| Formula | Space group | Theory | Result |
|---|---|---|---|
| GeAs2S2Te2 | Imm2, No. 44 | PET-MAD-S 1.6 (machine-learned potential) | formation energy from the elements 0.06 eV atom⁻¹ |
| ordered RuGe0.25Si0.75 | R3, No. 146 | revTPSS | calculated E_g 0.22 eV |
| PbSrGe2O6 | P4/mmm, No. 123 | PBE+D3(BJ) | cell volume per atom 11.7 A^3/atom |
| TiSSe | P63mc | rev-vdW-DF2 | energy difference ΔE with respect to the P-6m2 arrangement having 0% dissimilar-atom pairs -18.54 meV/atom |